Ag2CdSiSeS3 [P1], (011) surface
functional: r2SCAN
remark: may be polar
surface energy: 0.40 J/m^2

ZrRuP [Pnma], interstitial H
functional: r2SCAN
remark: in a cell of 24 atoms
Eb of one added H atom: -0.27 eV
volume change on inserting one H atom: 2.1 Å^3